Crystal & Space group & Case & Functional & Result \\
\hline
trigonal Zr₃VIn₂C₂ & P3m1, no. 156 & - & DFT-PBEsol & mean density of states in a window of roughly ±0.2 eV centred on EF 0.391 states/eV per atom; VRH shear modulus G 90.03 GPa; E_VRH 220.3 GPa; C11 262.4 GPa; C12 70.76 GPa; C13 71.86 GPa \\
monoclinic ZrTeSe₄ & C2/m, no. 12 & (100)-plane biaxial strain: +3% & HSE06+D3 & theoretical energy band gap 0.94 eV \\
hexagonal LaCuP & P6₃/mmc, no. 194 & - & DFT-PBEsol & C33 159.4 GPa; C44 69.64 GPa; ν_VRH 0.237; vL (polycrystal) 5.442 km s⁻¹; transverse wave speed cT in a polycrystalline solid 3.193 km s⁻¹; Debye temperature ΘD from the average sound velocity 392.7 K \\
rhombohedral ZnAlPSe & R3m, no. 160 & - & WC & lowest Γ-point phonon frequency excluding acoustic modes (imaginary reported as negative) 73.99 cm-1 \\